Simulation summary

In3GaBi4 (P-43m, cubic), point defect Zn_Ga, on 1 of 4 sublattice sites | HSE | density of states within about 0.4 eV of the Fermi level: 0.371 states/eV per atom
SrHf3N4 (P63/mmc, hexagonal), point defect As_N (6-fold site), on 1 of 24 sublattice sites | GGA-PBEsol | density of states within about 0.4 eV of the Fermi level: 0.233 states/eV per atom